First-principles data

Within r²SCAN+rVV10, orthorhombic Ba$_{7}$Ga$_{4}$As$_{9}$ (#59) is found to have a Ba 5d projected DOS at the Fermi level (states/eV per Ba atom) of 0.005, a Ga 4s projected DOS at the Fermi level (states/eV per Ga atom) of 0.002, a Ga 4p projected DOS at the Fermi level (states/eV per Ga atom) of 0.013, an As 4s projected DOS at the Fermi level (states/eV per As atom) of 0.003 and an As 4p projected DOS at the Fermi level (states/eV per As atom) of 0.056.

monoclinic Rb$_{5}$Ce$_{2}$Br$_{12}$ (#12) was studied in r²SCAN+U, where its Ce 5d projected DOS at the Fermi level (states/eV per Ce atom) equals 0.024, its Ce 4f projected DOS at the Fermi level (states/eV per Ce atom) equals 3.59 and its Br 4p projected DOS at the Fermi level (states/eV per Br atom) equals 0.15.

orthorhombic Ca$_{6}$Mg$_{5}$Al (#71) was studied in r²SCAN, where its Ca 3d projected DOS at the Fermi level (states/eV per Ca atom) equals 0.67 and its Al 3p projected DOS at the Fermi level (states/eV per Al atom) equals 0.74.

orthorhombic Y$_{3}$Pt$_{2}$Sn$_{3}$ (#63) was studied in r²SCAN, where its Y 4d projected DOS at the Fermi level (states/eV per Y atom) equals 0.42, its Pt 5d projected DOS at the Fermi level (states/eV per Pt atom) equals 0.14, its Sn 5s projected DOS at the Fermi level (states/eV per Sn atom) equals 0.018 and its Sn 5p projected DOS at the Fermi level (states/eV per Sn atom) equals 0.18.

monoclinic Zr$_{4}$Co$_{3}$Rh (#6) was studied in r²SCAN, where its Zr 4d projected DOS at the Fermi level (states/eV per Zr atom) equals 0.55, its Co 3d projected DOS at the Fermi level (states/eV per Co atom) equals 0.40 and its Rh 4d projected DOS at the Fermi level (states/eV per Rh atom) equals 0.17.

Within r²SCAN, rhombohedral Ti$_{4}$TaNi$_{5}$Sn$_{5}$ (#160) is found to have a Ti 3d projected DOS at the Fermi level (states/eV per Ti atom) of 0.45, a Ta 5d projected DOS at the Fermi level (states/eV per Ta atom) of 0.71, a Ni 3d projected DOS at the Fermi level (states/eV per Ni atom) of 0.25, a Sn 5s projected DOS at the Fermi level (states/eV per Sn atom) of 0.003 and a Sn 5p projected DOS at the Fermi level (states/eV per Sn atom) of 0.10.

monoclinic Y$_{5}$In (#8) was studied in r²SCAN, where its Y 4d projected DOS at the Fermi level (states/eV per Y atom) equals 0.61, its In 5s projected DOS at the Fermi level (states/eV per In atom) equals 0.015 and its In 5p projected DOS at the Fermi level (states/eV per In atom) equals 0.35.

Within r²SCAN, monoclinic LiTa$_{2}$H$_{6}$ (#12) is found to have a Ta 5d projected DOS at the Fermi level (states/eV per Ta atom) of 1.15 and a H 1s projected DOS at the Fermi level (states/eV per H atom) of 0.010.

tetragonal Sr$_{2}$CuAu$_{3}$As$_{4}$ (#115) was studied in r²SCAN, where its Sr 4d projected DOS at the Fermi level (states/eV per Sr atom) equals 0.16, its Cu 3d projected DOS at the Fermi level (states/eV per Cu atom) equals 0.18, its Au 5d projected DOS at the Fermi level (states/eV per Au atom) equals 0.16, its As 4s projected DOS at the Fermi level (states/eV per As atom) equals 0.029 and its As 4p projected DOS at the Fermi level (states/eV per As atom) equals 0.49.

Within r²SCAN, hexagonal La$_{5}$Pb$_{3}$Se (#193) is found to have a La 5d projected DOS at the Fermi level (states/eV per La atom) of 0.70, a La 4f projected DOS at the Fermi level (states/eV per La atom) of 0.049, a Pb 6s projected DOS at the Fermi level (states/eV per Pb atom) of 0.004, a Pb 6p projected DOS at the Fermi level (states/eV per Pb atom) of 0.082 and a Se 4p projected DOS at the Fermi level (states/eV per Se atom) of 0.027.

cubic RuIr$_{3}$ (#221) was studied in r²SCAN, where its Ru 4d projected DOS at the Fermi level (states/eV per Ru atom) equals 1.05 and its Ir 5d projected DOS at the Fermi level (states/eV per Ir atom) equals 0.69.

Within r²SCAN+rVV10, orthorhombic Ta$_{4}$CTe$_{8}$ (#55) is found to have a Ta 5d projected DOS at the Fermi level (states/eV per Ta atom) of 0.52, a C 2p projected DOS at the Fermi level (states/eV per C atom) of 0.066, a Te 5s projected DOS at the Fermi level (states/eV per Te atom) of 0.007 and a Te 5p projected DOS at the Fermi level (states/eV per Te atom) of 0.25.